Calculated properties

## (10-10)-oriented wurtzite CdSe surface (No. 186), 7.5-Å-thick slab
HSE06@PBE results
calculated Eg (direct): 2.099 eV
experiment: bulk CdSe (P63mc): band gap 1.74 eV (300 K)

## (110)-oriented ZnNiY2 surface (No. 225), 4.8-Å-thick slab
DFT-HSE06 results
remark: doubtful
work function φ: 3.2 eV

## V4Li2Na2Se5S3 (No. 8)
DFT-r2SCAN results
hole effective mass (harmonic mean over directions): 1.189 mₑ
mixing enthalpy with respect to P-3m1 NaLiV2S4 and P-3m1 NaLiV2Se4: 12.69 meV/atom

## MgPt2Zn2Ga2 (R-3m), (11-20) surface, 8.6 Å film
DFT-r2SCAN results
work function φ: 4.5 eV

## RhAg2Cl6 (No. 148), neutral Rh on the Ag site, 36-atom host supercell
DFT-PBEsol results
density of electronic states g(E) within roughly 0.4 eV on either side of the Fermi level: 0.631 states/eV per atom

## ZrTiMo2Si4 (Pmm2)
DFT-HSE06 results
density of electronic states g(E) within roughly 0.4 eV on either side of the Fermi level: 0.401 states/eV per atom

## HgBa2 (No. 139), substitutional Au impurity at the Hg site, 1/9 substitution
rev-vdW-DF2 results
ΔE_sub: -0.2 eV

## RuSrO3 (No. 20), substitutional Pb impurity at the Sr site (10-fold site), 1/8 substitution
MACE-MPA-0 (machine-learned potential) results
ΔE_sub: 4.0 eV